DFT results

GaMn2Ta (space group P4/mmm), Li-on-Ga substitution (LiGa), 1 out of 8 / PBEsol+DMFT / long-time d-shell moment in the paramagnet (maximum over sites) 1.401 μB / maximum equal-time d-shell moment 2.345 μB
RhMnAsO (space group P4/nmm), neutral Rh vacancy (VRh), cell size N_atoms = 32 / PBEsol+DMFT / long-time d-shell moment in the paramagnet (maximum over sites) 4.688 μB / maximum equal-time d-shell moment 4.719 μB
CrCuAl2 (space group P4/mmm), Mn substituting for Cr, 1 in 8 / PBEsol+DMFT / long-time d-shell moment in the paramagnet (maximum over sites) 2.092 μB / maximum equal-time d-shell moment 2.689 μB
Ni5MnP (space group P4/mmm) / PBEsol+DMFT / long-time d-shell moment in the paramagnet (maximum over sites) 3.644 μB / maximum equal-time d-shell moment 3.785 μB
GaIrFe (space group P-62m) / PBEsol+DMFT / long-time d-shell moment in the paramagnet (maximum over sites) 2.310 μB / maximum equal-time d-shell moment 2.630 μB
SrMnSi (space group P4/nmm), (100) surface, 7.9 Å film / PBEsol+DMFT / long-time d-shell moment in the paramagnet (maximum over sites) 2.360 μB / maximum equal-time d-shell moment 2.810 μB
NiVLaP2 (space group I-4m2) / PBEsol+DMFT / long-time d-shell moment in the paramagnet (maximum over sites) 0.699 μB / maximum equal-time d-shell moment 1.965 μB
ZnFe4W (space group F-43m), Co-on-Fe substitution (CoFe), 1 out of 16 / PBEsol+DMFT / long-time d-shell moment in the paramagnet (maximum over sites) 0.953 μB / maximum equal-time d-shell moment 1.996 μB
Ga17ZnRu6Sc6 (space group Fm-3m) / PBEsol+DMFT / long-time d-shell moment in the paramagnet (maximum over sites) 0.062 μB / maximum equal-time d-shell moment 1.458 μB
Mn2CoNi (space group I-4m2), (100) surface, 5.2 Å film / PBEsol+DMFT / long-time d-shell moment in the paramagnet (maximum over sites) 3.596 μB / maximum equal-time d-shell moment 3.736 μB
(001) Ni3P surface (space group Cmcm), 9.9 Å slab / PBEsol+DMFT / long-time d-shell moment in the paramagnet (maximum over sites) 0.105 μB / maximum equal-time d-shell moment 0.995 μB / ratio of the quasiparticle effective mass to the band mass 1.422
InTi3O (space group Cmcm) / PBEsol+DMFT / long-time d-shell moment in the paramagnet (maximum over sites) 0.260 μB / maximum equal-time d-shell moment 1.652 μB / ratio of the quasiparticle effective mass to the band mass 1.313
chalcopyrite SnZnAs2, Co-on-Sn substitution (CoSn), 1 out of 10 / PBEsol+DMFT / long-time d-shell moment in the paramagnet (maximum over sites) 0.531 μB / maximum equal-time d-shell moment 1.469 μB
AlMn2B2 (space group P4/mbm), Ti-on-Mn substitution (TiMn), 1 out of 12 / PBEsol+DMFT / long-time d-shell moment in the paramagnet (maximum over sites) 0.601 μB / maximum equal-time d-shell moment 1.881 μB
VMo3Se8 (space group Pmm2) / PBEsol+DMFT / long-time d-shell moment in the paramagnet (maximum over sites) 0.364 μB / maximum equal-time d-shell moment 1.843 μB
Co2MnScC (space group P2/m) / PBEsol+DMFT / long-time d-shell moment in the paramagnet (maximum over sites) 1.264 μB / maximum equal-time d-shell moment 2.189 μB
Zr3VC2 (space group P63/mmc), neutral Zr interstitial, 36-atom cell / PBEsol+DMFT (remark: not the ground state) / long-time d-shell moment in the paramagnet (maximum over sites) 2.039 μB / maximum equal-time d-shell moment 2.718 μB
Co8VNbTi6 (space group I4/mmm) / PBEsol+DMFT / long-time d-shell moment in the paramagnet (maximum over sites) 0.827 μB / maximum equal-time d-shell moment 2.078 μB / ratio of the quasiparticle effective mass to the band mass 1.763
NiTi3S6 (space group P-31c), Sn-on-Ni substitution (SnNi), 1 out of 4 / PBEsol+DMFT / long-time d-shell moment in the paramagnet (maximum over sites) 0.315 μB / maximum equal-time d-shell moment 1.501 μB
Co4N (space group Pm-3m), C-on-N substitution (CN), 1 out of 8 / PBEsol+DMFT / long-time d-shell moment in the paramagnet (maximum over sites) 1.727 μB / maximum equal-time d-shell moment 1.918 μB
D03 Fe3Si, W-on-Fe substitution (WFe) (next to 4 Fe and 4 Si), 1 out of 24 / PBEsol+DMFT / long-time d-shell moment in the paramagnet (maximum over sites) 2.367 μB / maximum equal-time d-shell moment 2.624 μB
L12 Ni3Ge (space group Pm-3m) / PBEsol+DMFT / long-time d-shell moment in the paramagnet (maximum over sites) 0.086 μB / maximum equal-time d-shell moment 1.004 μB
Sn3Pd12Sc (space group P4/mmm), neutral Sn vacancy (VSn) (site 1 of 2), cell size N_atoms = 32 / PBEsol+DMFT / long-time d-shell moment in the paramagnet (maximum over sites) 0.022 μB / maximum equal-time d-shell moment 0.656 μB
Ru2MnSb (space group Fm-3m), Sc-on-Mn substitution (ScMn), 1 out of 8 / PBEsol+DMFT / long-time d-shell moment in the paramagnet (maximum over sites) 3.675 μB / maximum equal-time d-shell moment 3.813 μB
wurtzite-stannite MnCu2SiS4, neutral Mn vacancy (VMn), cell size N_atoms = 32 / PBEsol+DMFT / long-time d-shell moment in the paramagnet (maximum over sites) 4.750 μB / maximum equal-time d-shell moment 4.778 μB
Fe2Mg (space group Fd-3m), Cu-on-Mg substitution (CuMg), 1 out of 8 / PBEsol+DMFT / long-time d-shell moment in the paramagnet (maximum over sites) 1.359 μB / maximum equal-time d-shell moment 2.123 μB
Pd7Fe2 (space group Fmmm) / PBEsol+DMFT / long-time d-shell moment in the paramagnet (maximum over sites) 3.028 μB / maximum equal-time d-shell moment 3.133 μB
HfNb3V2N6 (space group P3m1) / PBEsol+DMFT / long-time d-shell moment in the paramagnet (maximum over sites) 0.167 μB / maximum equal-time d-shell moment 1.717 μB
VMg5O6 (space group C2/m) / PBEsol+DMFT / long-time d-shell moment in the paramagnet (maximum over sites) 2.922 μB / maximum equal-time d-shell moment 2.994 μB
Mn6Cr2ZrHf3 (space group R3m) / PBEsol+DMFT / long-time d-shell moment in the paramagnet (maximum over sites) 0.703 μB / maximum equal-time d-shell moment 2.139 μB / ratio of the quasiparticle effective mass to the band mass 1.657
TiZr2Ge2 (space group P4/mbm) / PBEsol+DMFT / long-time d-shell moment in the paramagnet (maximum over sites) 0.460 μB / maximum equal-time d-shell moment 1.672 μB / ratio of the quasiparticle effective mass to the band mass 1.228
AlCoMn2 (space group F-43m), Ge-on-Co substitution (GeCo), 1 out of 8 / PBEsol+DMFT / long-time d-shell moment in the paramagnet (maximum over sites) 3.294 μB / maximum equal-time d-shell moment 3.515 μB